DFT results

compound, symmetry, system, theory, remark, result
MgB2SiN4, "I-42m, no. 121", -, DFT-PBEsol, -, mean electron mass 0.45 m_e
Sc4RhCu3, "P4/mmm, no. 123", -, MACE-MPA-0 (machine-learned potential), -, shear modulus (Hill average) 44.35 GPa; Young's modulus (Hill average) 114.4 GPa; elastic constant C11 143.6 GPa; elastic constant C12 65.13 GPa; elastic constant C13 61.47 GPa; elastic constant C33 151.9 GPa
CeIr3B, "Pm-3m, no. 221", "biaxial ε∥ = -0.8%, (001) plane", DFT-PBEsol, -, volume 14.9 Å³/atom
Cs2RhCl2Br4, I4/mmm, -, SevenNet-0 (machine-learned potential), -, bulk modulus 9 GPa
V4W, "I4/m, no. 87", -, GAM, -, lowest optical phonon at the zone centre (negative if imaginary) 179.4 cm⁻¹
Ga3Al2P4Sb, "Imm2, no. 44", -, PET-OMAD-S (machine-learned potential), -, volume 21.7 Å³/atom
MnPt3Ni4, P4/mmm, +1% biaxial strain in the (001) plane, HSE12s, not the ground state, calculated band gap 0.00 eV
Ni7Sn, "P-6m2, no. 187", -, DFT-PBEsol, -, density 9.592 g/cm³; mean distance to the nearest neighbour 2.474 Å; lattice constant a 5.072 Å; lattice constant c 4.115 Å; mean distance from the Sn site to its 12 nearest neighbours 2.553 Å